Computed values

[PBE0] ordered Na0.5Li0.5O [P63/mmc, No. 194]: bandgap calculated with the PBE0 hybrid functional = 4.47 eV
[PBE0] CsIn(CO3)2 [R-3c, No. 167]: bandgap calculated with the PBE0 hybrid functional = 6.07 eV
[PBE0] RbClF2 [R-3m, No. 166]: bandgap calculated with the PBE0 hybrid functional = 6.16 eV
[PBE0] NaBaBr3 [Cmcm]: bandgap calculated with the PBE0 hybrid functional = 6.10 eV
[PBE0] K2PdH2 [Fdd2, No. 43]: bandgap calculated with the PBE0 hybrid functional = 2.93 eV
[PBE0] orthorhombic perovskite potassium cadmium fluoride: bandgap calculated with the PBE0 hybrid functional = 6.17 eV
[PBE0] Cs2P2Se6 [Immm]: bandgap calculated with the PBE0 hybrid functional = 2.50 eV
[PBE0] YbClF [P4/nmm, No. 129]: bandgap calculated with the PBE0 hybrid functional = 3.99 eV